Computed values

Formula	Space group	Case	Functional	Remark	Result
SrMg₆Sn₂	P4/mmm	-	DFT-LDA	doubtful	density of electronic states g(E) within roughly 0.4 eV on either side of the Fermi level 0.372 states/eV per atom
InSbNb₂O₈	C2	-	HSE06 hybrid DFT	doubtful: the cell and its end members may not have kept one structure	energy of mixing ΔE_mix (reference states: InNbO₄ and SbNbO₄, both in space group C2/c) 26.52 meV atom⁻¹
ScAgP₂Se₆	-	Bi_Se center in a sheet, 1 in 18	r2SCAN meta-GGA	-	unit-cell edge length a 6.544 Å; height difference Δz between the highest and lowest atoms 3.922 Å; mean separation between the doped site and its nearest neighbour (NN) 2.606 Å; areal strain based on area per atom 0.432 %
CsVS₃	P1̄	-	PET-OMat-S (machine-learned potential)	-	volume per atom 29 Å^3/atom